Cu6InO8Cl (#225); r²SCAN; Cu 3d partial density of states at the Fermi level per eV per Cu atom: 0.15; In 5s partial density of states at the Fermi level per eV per In atom: 0.00; In 5p partial density of states at the Fermi level per eV per In atom: 0.012; Cl 3p partial density of states at the Fermi level per eV per Cl atom: 0.015; O 2p partial density of states at the Fermi level per eV per O atom: 0.14
double perovskite Ba2MgReO6; r²SCAN; Ba 5d partial density of states at the Fermi level per eV per Ba atom: 0.096; Re 5d partial density of states at the Fermi level per eV per Re atom: 2.16; O 2p partial density of states at the Fermi level per eV per O atom: 0.24
ScTiN2 (#123); r²SCAN; Sc 3d partial density of states at the Fermi level per eV per Sc atom: 0.17; Ti 3d partial density of states at the Fermi level per eV per Ti atom: 0.76; N 2p partial density of states at the Fermi level per eV per N atom: 0.085
Sc4CBr4Cl (#12); r2SCAN+rVV10; Sc 3d partial density of states at the Fermi level per eV per Sc atom: 0.90; C 2p partial density of states at the Fermi level per eV per C atom: 0.057; Br 4p partial density of states at the Fermi level per eV per Br atom: 0.054; Cl 3p partial density of states at the Fermi level per eV per Cl atom: 0.033
colusite Cu13CrGe3S16; r²SCAN; Cu 3d partial density of states at the Fermi level per eV per Cu atom: 0.34; Cr 3d partial density of states at the Fermi level per eV per Cr atom: 0.63; Ge 4s partial density of states at the Fermi level per eV per Ge atom: 0.004; Ge 4p partial density of states at the Fermi level per eV per Ge atom: 0.028; S 3p partial density of states at the Fermi level per eV per S atom: 0.28
Y2Rh5Sb2 (#123); r²SCAN; Y 4d partial density of states at the Fermi level per eV per Y atom: 0.33; Rh 4d partial density of states at the Fermi level per eV per Rh atom: 0.89; Sb 5s partial density of states at the Fermi level per eV per Sb atom: 0.031; Sb 5p partial density of states at the Fermi level per eV per Sb atom: 0.21
Zr3ZnAl3 (#12); r²SCAN; Zr 4d partial density of states at the Fermi level per eV per Zr atom: 0.95; Zn 3d partial density of states at the Fermi level per eV per Zn atom: 0.019; Al 3p partial density of states at the Fermi level per eV per Al atom: 0.21
LaPdPtIn (#187); r²SCAN; La 5d partial density of states at the Fermi level per eV per La atom: 0.52; La 4f partial density of states at the Fermi level per eV per La atom: 0.071; Pd 4d partial density of states at the Fermi level per eV per Pd atom: 0.14; Pt 5d partial density of states at the Fermi level per eV per Pt atom: 0.16; In 5s partial density of states at the Fermi level per eV per In atom: 0.047; In 5p partial density of states at the Fermi level per eV per In atom: 0.59